Calculated properties

| crystal | symmetry | functional | remark | formation energy [eV atom⁻¹] |
|---|---|---|---|---|
| TiV3Mo2Ru2N4 | C2, monoclinic | optPBE-vdW | - | -0.58 |
| AuCu5Ga2 | I4/mmm, tetragonal | hybrid DFT (HSE06) | doubtful: it includes the strain energy of another functional's geometry | -0.11 |
| Y2ZnGa | Amm2, orthorhombic | r2SCAN+SOC | - | -0.56 |
| ordered Na0.8Li0.2I | R-3m, rhombohedral | DFT (PBEsol) | - | -1.41 |
| In5Al2Sb7 | R3m, rhombohedral | DFT (r2SCAN) | - | -0.23 |
| ordered Sc0.5Al0.5N | Pmn21, orthorhombic | DFT (r2SCAN) | - | -1.66 |
| ZrPd2P2 | P-3m1, trigonal | SevenNet-0 (machine-learned potential) | - | -0.92 |
| double perovskite Ba2ScTaO6 | Fm-3m, cubic | r2SCAN+D3(BJ)-ATM | - | -3.55 |
| Mg2Cd3STe4 | R3m, rhombohedral | DFT (r2SCAN) | - | -0.82 |
| InGaSeTe | P3m1, trigonal | r2SCAN+D3(BJ) | - | -0.50 |
| BaSrScAsO6 | F-43m, cubic | DFT (LDA) | - | -2.98 |
| TiV3 | P4/nmm, tetragonal | PET-MAD-S 1.6 (machine-learned potential) | - | 0.03 |
| HfZr2Au | P4/mmm, tetragonal | DFT (r2SCAN) | - | -0.34 |
| RbLiMg3O4 | Cm, monoclinic | DFT (PBEsol) | - | -2.27 |
| V4CN3 | Cmm2, orthorhombic | WC | doubtful: it includes the strain energy of another functional's geometry | -1.25 |
| Mg3CdZr4Zn4 | I4mm, tetragonal | hybrid DFT (HSE06) | - | -0.13 |
| KAuO | I4/mmm | r2SCAN+rVV10 | - | -0.95 |
| Mo4ZnGeC2 | P-6m2, hexagonal | rSCAN | - | -0.10 |
| KYSSe | R3m | DFT (PBEsol) | - | -1.86 |
| SrAu2AgGe | Imm2, orthorhombic | hybrid DFT (HSE06) | - | -0.41 |
| ordered LiMg0.5Cd0.5 | Fm-3m, cubic | DFT (PBEsol) | - | -0.18 |
| HfTeF2 | R3m, rhombohedral | PET-MAD-S 1.6 (machine-learned potential) | - | -2.60 |
| Cs2Ag2HfSe3S | P1, triclinic | PET-OMAD-S (machine-learned potential) | - | -1.01 |
| B4N3P | Cm | DFT (PBEsol) | - | -0.71 |
| In2PSb | R3m | DFT (LDA) | doubtful: it includes the strain energy of another functional's geometry | -0.09 |
| In4Ga2P3As3 | P3m1, trigonal | PET-OMAD-S (machine-learned potential) | - | -0.22 |
| AuGaS2 | Cc, monoclinic | DFT (r2SCAN) | - | -0.53 |
| BaSrCaFeSe6 | F-43m | vdW-DF-cx | doubtful: it includes the strain energy of another functional's geometry | -1.17 |
| SrRhGe2Si | I4mm | N12 | - | -0.59 |
| Ru2Co | P63/mmc, hexagonal | DFT (r2SCAN) | doubtful | 0.27 |
| TiOsTl2 | F-43m, cubic | hybrid DFT (HSE06) | doubtful: it includes the strain energy of another functional's geometry | 0.65 |
| Al4TiSnO10 | Amm2, orthorhombic | hybrid DFT (HSE06) | - | -2.84 |